At the r2SCAN level, Ge<sub>2</sub>Pt<sub>3</sub> (100) (space group Cmcm) (remark: on the Pt3Ge side of (100), next to Pt) shows a dissociative adsorption barrier of gas-phase CH<sub>4</sub> (r2SCAN) of 1.114 eV, a r2SCAN E<sub>act</sub> for CH<sub>4</sub>_ads dissociation of 1.18 eV, a DFT-r2SCAN transition-state energy for bond cleavage in CH<sub>4</sub> of 1.11 eV and an adsorption energy ΔE<sub>ads</sub> of CH<sub>4</sub> dissociated into neighboring fragments, calculated with r2SCAN of 0.52 eV.

At the r2SCAN level, Ti4CuN2 (space group R-3m) (remark: the magnetic order is undecided) shows a maximum local magnetic moment of 0.08 Bohr magnetons, a magnetisation μ<sub>0M</sub> of 0.04 T, a magnitude of the spin polarization at the Fermi level of 26 % and an energy gain of the FM state over the most stable alternative spin configuration of 1 meV per magnetic atom.

According to r²SCAN+U, sarcopside Fe<sub>3</sub>O<sub>8</sub>P<sub>2</sub> (remark: the magnetic order is undecided) has a maximum local magnetic moment of 3.49 Bohr magnetons, a magnetisation μ<sub>0M</sub> of 0.31 T and an energy gain of the FM state over the most stable alternative spin configuration of -9 meV per magnetic atom.

According to r2SCAN, Na in an interstitial position in O<sub>7</sub>SiV<sub>2</sub> (space group Pa-3) has a binding energy of a single interstitial Na atom of 1.45 eV, an insertion voltage for a single Na atom of 1.45 V, a change in cell volume induced by one extra sodium atom of 2.0 Å^3 and a change in total magnetization of the cell upon insertion of one Na atom of 1 Bohr magnetons.

At the RPBE level, the (11-21) surface of La3Pd2Cu3 (space group P-62m) (slab: large) (remark: relaxed again to a volume 8% larger than its try's) shows an E<sub>ad</sub> of O using RPBE of -1.983 eV, an OOH adsorption energy (RPBE) of 1.90 eV and a RPBE adsorption energy difference ΔE_O − ΔE_OOH of -3.88 eV.

According to r2SCAN, Nd<sub>3</sub>Te<sub>2</sub>Tl (space group C2/m) has a bulk modulus B<sub>0</sub> of 54 GPa.

According to an optimally tuned hybrid (PBE-based), Ag2HgGeTe2S2 (space group C2) has a tuned fraction of short-range exact exchange of 27.7 % and a Wannier spread Ω of the orbital used for tuning of 3.36 Å².

At the r²SCAN+rVV10 level, O<sub>33</sub>Pb<sub>27</sub>PdTi<sub>2</sub> (space group P1) shows a computed bandgap energy of 1.65 eV.

According to r2SCAN, Ge<sub>2</sub>Hg<sub>3</sub>K<sub>2</sub>S<sub>8</sub> (210) (space group Aea2) has a H<sub>2</sub> adsorption energy ΔE<sub>ads</sub> in the molecular state from r2SCAN of -0.08 eV.

At the HSE06 without dispersion (on r²SCAN+rVV10's structures) level, Br<sub>2</sub>SSr<sub>2</sub> (space group P-3m1) (scheme: MBD-FI, parts: layers) shows a HSE06 exfoliation energy without dispersion correction of -1.1 meV Å⁻².

According to r2SCAN, Nb<sub>2</sub>S (space group P4/nmm) has a crystal density of 6.83 g cm⁻³, an energy relative to competing phases of 27 meV/atom, a cohesive energy of the solid of 6.02 eV per atom and an electronic DOS g(E<sub>F</sub>) of 0.70 per eV per atom.

At the HSE06+D3 level, BGa<sub>35</sub>Se<sub>36</sub> (space group P3m1) shows a computed bandgap energy of 1.74 eV.

At the r2SCAN level, CaZn12 (space group I4/mmm) (no spin) shows a cell volume per atom of 15.4 Å³/atom.

According to HSE06, C<sub>2</sub>InLiO<sub>6</sub> (space group R-3) has a computed direct band gap of 6.24 eV.

According to r²SCANh, CO<sub>32</sub>Si<sub>7</sub>Zn<sub>16</sub> (space group Cm) has a crystal density of 4.33 g cm⁻³ and an energy relative to competing phases of 34 meV/atom.

At the r2SCAN level, Bi<sub>17</sub>In<sub>6</sub>O<sub>36</sub>Sc (110) (space group P1) shows an E<sub>surf</sub> of 0.37 J/m².